Computed values

| compound | system | theory | remark | electric quadrupole coupling constant C_Q of the O-17 nucleus [MHz] | quadrupole asymmetry parameter η |
|---|---|---|---|---|---|
| amorphous InGaZnO4 of low density (5.24 g/cm³) | O atom (bonded to 1 In and 2 Zn at 1.89 to 2.07 Å), defect-free, quenched sample 4 | r²SCAN | such values missed their lab check; a learned potential made the glass | 6.03 | 0.17 |